Relaxed structures from a DFT study of Ag substituting for Cu at the (211) twin boundary in θ-CuAl2

They can include metastable forms and reference structures, such as a clean host or a free molecule. Learned potentials proposed many of the starting structures, and made any amorphous part.

A bicrystal and its third vector (AgAl96Cu47), relaxed in r2SCAN:
144
Lattice="6.8402 -4.8015 0.0049 1.689 9.603 -0.0069 0.0055 -0.0211 28.2201" pbc="T T T"
Cu 1.473 2.066 0.718
Cu 2.318 6.869 0.715
Al 4.471 -0.753 1.027
Al 5.315 4.049 1.02
Al 5.985 -3.625 1.325
Al 6.829 1.177 1.317
Al 1.548 -0.377 1.501
Al 2.392 4.424 1.492
Al 3.811 1.876 1.705
Al 4.656 6.677 1.706
Cu 6.798 -1.26 1.831
Cu 7.642 3.542 1.824
Cu 5.332 0.287 3.062
Cu 6.176 5.089 3.064
Al 1.465 2.043 3.266
Al 2.31 6.846 3.266
Al 5.317 -2.195 3.719
Al 3.007 -0.581 3.693
Al 6.162 2.607 3.713
Al 3.85 4.221 3.684
Al 7.638 -0.101 4.024
Al 8.482 4.702 4.019
Cu 3.81 1.75 4.245
Cu 4.654 6.552 4.247
Cu 2.289 3.201 5.411
Cu 3.134 8.004 5.415
Al 5.297 0.211 5.617
Al 6.144 5.014 5.619
Al 7.637 2.358 5.95
Al 6.791 -2.446 5.955
Al 2.306 0.739 6.062
Al 3.148 5.539 6.061
Al 3.796 -1.903 6.373
Al 4.64 2.898 6.363
Cu 7.635 -0.12 6.581
Cu 8.482 4.684 6.578
Cu 6.129 1.35 7.743
Cu 5.285 -3.45 7.756
Al 2.278 3.128 7.966
Al 3.125 7.933 7.972
Al 3.778 0.49 8.307
Al 4.623 5.292 8.304
Al 6.118 -1.123 8.371
Al 6.961 3.677 8.36
Al 0.787 1.001 8.723
Al 1.634 5.797 8.712
Cu 3.776 -1.973 8.923
Cu 4.618 2.826 8.91
Cu 2.282 -0.533 10.135
Cu 3.122 4.261 10.12
Al 5.269 -3.489 10.295
Al 6.106 1.287 10.271
Al 0.777 3.395 10.58
Al 1.639 8.196 10.56
Al 3.148 1.791 10.757
Al 4.001 6.592 10.758
Al 5.44 4.001 11.046
Al 4.603 -0.807 11.075
Cu 0.777 0.922 11.28
Cu 1.62 5.701 11.271
Cu 6.933 2.461 12.28
Cu 6.088 -2.331 12.362
Al 2.272 -0.635 12.725
Al 3.07 4.108 12.719
Al 7.732 4.757 12.919
Al 6.975 -0.072 13.034
Al 4.679 1.707 13.026
Al 5.515 6.536 13.053
Al 2.434 6.781 13.301
Al 1.487 1.961 13.386
Cu 5.383 4.108 13.607
Cu 4.61 -0.715 13.656
Cu 6.255 -2.093 14.825
Ag 7.08 2.675 14.825
Al 3.24 0.736 15.126
Al 4.084 5.544 15.143
Al 2.711 8.358 15.401
Al 1.746 3.577 15.455
Al 7.019 5.223 15.589
Al 6.161 0.268 15.668
Al 3.925 -1.882 15.839
Cu 0.912 1.205 15.945
Al 4.679 2.898 15.852
Cu 1.801 5.997 16.04
Cu 2.396 -0.312 17.211
Cu 3.246 4.479 17.219
Al 6.26 -2.094 17.409
Al 7.105 2.713 17.487
Al 4.706 0.551 17.838
Al 5.578 5.335 17.814
Al 2.394 2.156 17.854
Al 3.254 6.969 17.879
Al 0.08 0.06 18.15
Al 0.925 4.841 18.184
Cu 3.914 -1.79 18.389
Cu 4.749 3.013 18.402
Cu 5.43 -3.239 19.565
Cu 6.262 1.552 19.579
Al 2.418 -0.252 19.768
Al 3.267 4.55 19.778
Al 0.927 2.405 20.097
Al 1.765 7.206 20.109
Al 5.406 -0.78 20.218
Al 6.257 4.028 20.21
Al 3.915 1.863 20.521
Al 4.77 6.67 20.51
Cu 0.08 0.081 20.722
Cu 0.924 4.878 20.733
Cu 2.43 3.411 21.902
Cu 3.276 8.215 21.894
Al 5.437 -3.169 22.126
Al 6.278 1.63 22.127
Al 3.937 -0.53 22.464
Al 1.598 1.083 22.513
Al 4.78 4.273 22.458
Al 2.443 5.887 22.517
Al 6.926 -1.041 22.878
Al 7.771 3.763 22.865
Cu 3.939 1.936 23.068
Cu 4.785 6.739 23.063
Cu 5.432 0.497 24.277
Cu 6.278 5.3 24.274
Al 2.444 3.461 24.435
Al 3.287 8.261 24.43
Al 6.928 -3.43 24.727
Al 7.773 1.372 24.719
Al 4.558 -1.829 24.923
Al 5.403 2.973 24.919
Al 3.105 0.769 25.203
Al 3.95 5.572 25.2
Cu 6.938 -0.949 25.432
Cu 7.782 3.853 25.423
Cu 1.622 2.304 26.488
Cu 2.467 7.107 26.486
Al 5.462 0.63 26.865
Al 6.307 5.434 26.863
Al 0.741 0.047 27.142
Al 1.59 4.849 27.139
Al 3.016 -1.76 27.199
Al 3.861 3.042 27.193
Al 6.211 -2.017 27.51
Al 7.054 2.785 27.501
Cu 3.117 0.668 27.766
Cu 3.963 5.47 27.765
